compound  symmetry  system  method  remark  result
IrGaSe3  P-3m1  -  Boltzmann equation in r²SCAN+rVV10  without scattering by electrons  lattice thermal conductivity anisotropy ratio κ_max/κ_min at 300 K (BTE, r2SCAN) 25.66; lowest principal lattice thermal conductivity at 300 K from the phonon Boltzmann equation with r2SCAN force constants 1.05 W/(m·K); direction-averaged lattice thermal conductivity κ_L at 300 K from dispersion-corrected r2SCAN 18.3 W/(m·K)
WMoO4  Cmmm  temperature: 300  Boltzmann equation in r²SCAN+U  -  mean fractional linewidth ⟨Γ/ω⟩ at T = 300 K from the r2SCAN+U phonon Boltzmann equation 0.85 %; wave-like tunneling fraction of the lattice thermal conductivity at 300 K from the Boltzmann transport equation with r2SCAN+U 0.56 %